Computed values

Within LDA, Ca4TaSbN6 [C2] (remark: doubtful: it includes the strain energy of another functional's geometry) is found to have an energy of mixing from Ca2TaN3 and Ca2SbN3 in the C2/c structure of 35.82 meV/atom.